Rh(100) surface carrying 0.9 adsorbed chlorine atoms per nm², with no termination before adsorption, reaction HCl(g) → Cl(surface) + 1/2 H2(g), 1.15 nm² cell
functional: r2SCAN+rVV10
remark: this method missed its lab check; its electronic state is in doubt
mean differential reaction energy over the range from zero to this coverage: -1.79 eV

m-hafnium oxide, lanthanum-hydrogen pair (La_Hf–H_i), charge 0, C1 symmetry, local vibrational mode: the 2nd highest of 2, a bend or wag of H across its bond to O
functional: r2SCAN
Δω_harm (¹⁶O → ¹⁸O at an O site 0.98 Å from the defect H): -3.2 cm-1

a-InGaZnO (In:Ga:Zn = 2:3:1), Ga atom (bonded to 5 O; 3.25 Å from the defect) at an O vacancy (charge 0; the missing O was bonded to 2 In and 2 Ga; nearest metals Ga at 1.6 Å, In at 1.8 Å, In at 2.5 Å, Ga at 2.8 Å and Zn at 2.9 Å)
functional: HSE06 on r2SCAN geometries
remark: such values missed their lab check; a learned potential made the glass
C_Q(⁷¹Ga): -17.2 MHz

palladium silicide (Pd2Si) in P-62m, Be in solid solution, rich limits set by the pure elements or spontaneous vacancies, ignoring other compounds
functional: PBEsol on r2SCAN geometries
remark: not checked against measurements
equilibrium activation energy for diffusion by the interstitial mechanism, relative to its most stable site (Pd-rich limit): 3.02 eV
equilibrium activation energy for diffusion by the interstitial mechanism, relative to its most stable site (Si-rich limit): 1.77 eV

wurtzite aluminum nitride, calcium-germanium pair (CaAl–GeAl), charge 0, atom: N with 1 Ge at 1.81 Å, 2 Al at 1.85 to 1.87 Å and 1 Ca at 2.22 Å, 1.8 Å from the defect
functional: r2SCAN
net Bader charge on N in the ground state: -2.05 e
shift in the QTAIM atomic charge of N from its value in the defect-free crystal: 0.36 e

atomic H on IrSi(011) (axes b < a < c, Si-terminated) precovered with 5.1 OH per square nanometre, 1.57 nm² cell
functional: RPBE//rev-vdW-DF2
remark: the same calculation in rev-vdW-DF2 missed its lab check on clean surfaces
energy of formation from H2(g): -0.42 eV
coverage-induced change in adsorption energy from the clean surface (positive if weaker): -0.19 eV

Si0.5Ge0.5 (100) (2×1) dimer-reconstructed surface, one H per dimer atom, partly Cl-substituted (3.3 Cl/nm² in place of H), recoil ejection of SiCl from the surface, kick along the outward normal to the group SiCl as a whole, which has 3 Si-Ge bonds to the surface and whose Si lies 1.93 Å below the highest atom, 1.22 nm² cell at 0 K, one trajectory after a recoil of 8.046 eV
functional: r2SCAN molecular dynamics
normal kinetic energy of SiCl at 10.31 fs: 7.18 eV
normal kinetic energy of SiCl at 23.69 fs: 4.97 eV
normal kinetic energy of SiCl at 36.5 fs: 3.35 eV
normal kinetic energy of SiCl at 54.1 fs: 2.33 eV
normal kinetic energy of SiCl at 73.9 fs: 1.69 eV
normal kinetic energy of SiCl at 98.1 fs: 1.19 eV

bare TiO2(110) in the rutile structure, ordered monolayer of the alcohol C8H18O (R-OH → RO* + H*, R = octyl, H* on a surface anion), 2.61 molecules per nm², 1 per cell
functional: optB88-vdW on rev-vdW-DF2 geometries
remark: not checked against measurements; sensitive to the slab's thickness
energy change per molecule on reaction of the gas with the uncoated surface (negative if energy is released): -2.03 eV

hexagonal indium nitride, boron replacing indium (BIn), charge +1, 1 unpaired electron, B relaxed off the site
functional: HSE06
remark: from a small supercell, whose images affect the defect strongly
d(B–N) for the 3 closest N neighboring B or its starting site: 1.54 Å
spring constant for stretching between boron and each of the 3 closest nitrogen atoms adjacent to it or to its initial position: 8.7 eV/Å²
d(B–N) for the 4th closest N atom among the neighbours of B and of its initial site: 3.22 Å
radial force constant for the 4th shortest B–N contact (counting N atoms neighbouring B or its unrelaxed site): -0.3 eV/Å²

hydroxylated m-ZrO2(-111) at a bridging OH coverage of 4.5 nm⁻², surface O atom (bonded to H and Zr, and to Zr of the adsorbate; 0.4 Å above the adsorbate-free surface's top heavy atom) beside the adsorbed product of the step O-H* + ZrBr4 → O-ZrBr3* + HBr, coverage 0.75 per nm²
functional: r2SCAN+rVV10
remark: the product may have lower forms
bond distance R(O–H): 0.96 Å
bond distance R(O–Zr): 2.16 Å
O(surface)-Zr(adsorbate) bond distance: 2.10 Å

niobium nitride (NbN) in P-6m2, fluorine diffusing interstitially, in the fastest direction, along [001]
functional: r2SCAN+rVV10 + harmonic transition-state theory on rescaled r2SCAN geometries and vibrations
remark: not checked against measurements
base-10 logarithm of the diffusivity D (m²/s) at 100 °C: -47.4
base-10 logarithm of the diffusivity D (m²/s) at 400 °C: -29.0
base-10 logarithm of the diffusivity D (m²/s) at 800 °C: -20.4
activation energy for diffusion from the Arrhenius slope at 400 °C: 3.07 eV
base-10 logarithm of the Arrhenius prefactor for diffusion in m²/s at 400 °C: -6.0

a-InGaZnO (In:Ga:Zn = 1:4:1), Ga atom (bonded to 4 O at 1.80 to 1.88 Å), defect-free, quenched sample 3
functional: r2SCAN with semicore states
remark: such values missed their lab check; a learned potential made the glass
C_Q(⁷¹Ga): -14.1 MHz